First-principles data

## polar Pca2_1 Hf0.5Zr0.5O2(111) slab between the (0001) faces of two ruthenium electrodes shorted together, 6 cation planes thick, ordered alloy, hcp Ru strained to fit the film, abrupt single-domain model, polarization counted from cubic fluorite, with Hf in place of all the outermost cations at its top interface, polarized toward the top interface
LDA on r2SCAN+rVV10 geometries results
remark: not checked against measurements
top-contact Schottky barrier for electrons minus that of the stoichiometric contact: -0.10 eV

## a shorted capacitor of polar (Pca21) Hf0.5Zr0.5O2 (001) between Ta-ended TaN(111) electrodes, 8 cation planes thick, ordered alloy, rock-salt TaN strained to fit the film, abrupt single-domain model, polarization counted from cubic fluorite, with 1/2 O removed and 1/2 F added for each outermost cation at its top interface, polarized toward the top interface
RPBE on r2SCAN+rVV10 geometries results
remark: not checked against measurements; an electrode reconstructed; an electrode reconstructed in the reference capacitor
top-contact Schottky barrier for electrons minus that of the stoichiometric contact: -0.27 eV

## short-circuited Pt(001)/PbTiO3(001)/Pt(001) capacitor with a tetragonal P4mm film, 17 cation planes, PbO-terminated, fcc Pt strained to the film, abrupt single-domain model, Ba in place of all the outermost cations at the top interface, polarized toward the top interface
PBEsol on r2SCAN+rVV10 geometries results
remark: not checked against measurements; carriers spilled into the film in r2SCAN+rVV10, so barriers and fields reflect a pinned band edge, not the interface
top-contact Schottky barrier for electrons minus that of the stoichiometric contact: -0.86 eV

## polar Pca2_1 Hf0.5Zr0.5O2(001) slab between the (110) faces of two molybdenum electrodes shorted together, 8 cation planes thick, ordered alloy, bcc Mo strained to fit the film, abrupt single-domain model, polarization counted from cubic fluorite, with 1/6 O removed for each outermost cation at its top interface, polarized toward the top interface
LDA on r2SCAN+rVV10 geometries results
remark: not checked against measurements
top-contact Schottky barrier for electrons minus that of the stoichiometric contact: 0.13 eV

## metal-ferroelectric-metal stack of (111)-oriented Pca2_1 Hf0.5Zr0.5O2 and Ir(111) electrodes at zero bias, 6 cation planes thick, ordered alloy, fcc Ir strained to fit the film, abrupt single-domain model, polarization counted from cubic fluorite, with 1 O removed for each outermost cation at its top interface, polarized toward the top interface
r2SCAN+rVV10 results
remark: not checked against measurements
top-contact Schottky barrier for electrons minus that of the stoichiometric contact: -0.95 eV

## a shorted capacitor of polar (Pca21) Hf0.5Zr0.5O2 (111) between Pt(111) electrodes, 6 cation planes thick, ordered alloy, fcc Pt strained to fit the film, abrupt single-domain model, polarization counted from cubic fluorite, with Al in place of all the outermost cations and 1/2 O removed for each outermost cation at its top interface, polarized toward the top interface
TASK on r2SCAN+rVV10 geometries results
remark: not checked against measurements; an electrode reconstructed; an electrode reconstructed in the reference capacitor
top-contact Schottky barrier for electrons minus that of the stoichiometric contact: 0.57 eV

## shorted FeCAP made of (001)-oriented Pca21 Hf0.5Zr0.5O2 and (111)-oriented, nitrogen-terminated TiN electrodes, abrupt-interface monodomain model, ordered alloy 8 cation planes thick, TiN (rock salt) epitaxially strained to the film, P vs. cubic fluorite, added O coverage of 1/2 per outermost cation at the upper interface, P toward the upper interface
RPBE on r2SCAN+rVV10 geometries results
remark: not checked against measurements; an electrode reconstructed; an electrode reconstructed in the reference capacitor
top-contact Schottky barrier for electrons minus that of the stoichiometric contact: -1.50 eV

## a shorted capacitor of wurtzite AlN (0001) between Ru(0001) electrodes, 8 cation planes thick, hcp Ru strained to fit the film, abrupt single-domain model, with 1/3 H added for each outermost cation at its top interface, polarized toward the top interface
PBEsol on r2SCAN+rVV10 geometries results
remark: not checked against measurements; sensitive to the k-mesh in the reference capacitor
top-contact Schottky barrier for electrons minus that of the stoichiometric contact: -0.08 eV

## a shorted capacitor of polar (Pca21) ZrO2 (111) between Ru(0001) electrodes, 6 cation planes thick, hcp Ru strained to fit the film, abrupt single-domain model, polarization counted from cubic fluorite, with 1/2 F added for each outermost cation at its top interface, polarized toward the top interface
RPBE on r2SCAN+rVV10 geometries results
remark: not checked against measurements; rough, as the potential in the film isn't linear; the film became distorted at an interface
top-contact Schottky barrier for electrons minus that of the stoichiometric contact: 0.09 eV

## shorted FeCAP made of (001)-oriented Pca21 Hf0.5Zr0.5O2 and (100)-oriented, oxygen-terminated RuO2 electrodes, 8 cation planes thick, ordered alloy, rutile RuO2 strained to fit the film, abrupt single-domain model, polarization counted from cubic fluorite, with 1/2 O removed for each outermost cation at its top interface, polarized away from the top interface
PBEsol on r2SCAN+rVV10 geometries results
remark: not checked against measurements; sensitive to spin; sensitive to spin in the reference capacitor; the reference film became distorted at an interface
top-contact Schottky barrier for electrons minus that of the stoichiometric contact: -1.39 eV

## a shorted capacitor of polar (Pca21) Hf0.5Zr0.5O2 (001) between Si-ended CoSi2(001) electrodes, 8 cation planes thick, ordered alloy, fluorite-type CoSi2 strained to fit the film, abrupt single-domain model, polarization counted from cubic fluorite, with 1/2 O added and 1/2 H added for each outermost cation at its top interface, polarized toward the top interface
LDA on r2SCAN+rVV10 geometries results
remark: not checked against measurements; the electrode is strained by up to 5.1%; an electrode reconstructed; electrons in the film probably pin an interface's barrier
top-contact Schottky barrier for electrons minus that of the stoichiometric contact: -0.87 eV

## a shorted capacitor of polar (Pca21) Hf0.5Zr0.5O2 (001) between RuAl(110) electrodes, 8 cation planes thick, ordered alloy, CsCl-type RuAl strained to fit the film, abrupt single-domain model, polarization counted from cubic fluorite, with 1/2 H added for each outermost cation at its top interface, polarized toward the top interface
r2SCAN+rVV10 results
remark: not checked against measurements
top-contact Schottky barrier for electrons minus that of the stoichiometric contact: 0.22 eV